Simulation summary

Ba$_2$ScZrO$_6$ (Fm$\bar{3}$m), Ti on the Zr site (TiZr), 1-in-4 replacement
functional: PBEsol
spin polarisation of the electronic states near the Fermi level: -28.60 %
total spin moment m$_s$ of the cell: 3.377 μB
maximum atom-resolved spin moment: 0.196 μB

Nb3Mo2 (I4/mmm), Fe substituting for Mo, 1 in 10
functional: r2SCAN+SOC
density of states within about 0.4 eV of the Fermi energy: 0.696 states/eV per atom

Cd$_2$Mn$_3$O$_8$ (C2/m), N on the O site (NO) (site 1 of 3), 1-in-16 replacement
functional: DD-r2SCANH
remark: not the ground state; doubtful
calculated maximum bandgap in the neighbourhood of the Fermi energy: 1.351 eV
calculated ε(lowest unoccupied) − ε(highest occupied): 1.351 eV
total spin moment m$_s$ of the cell: 17 μB
maximum atom-resolved spin moment: 2.992 μB

NbVS$_5$ (P2$_1$/m), atomically thin sheet, 2L
functional: r2SCAN+D3(BJ)
vacuum work function: 4.93 eV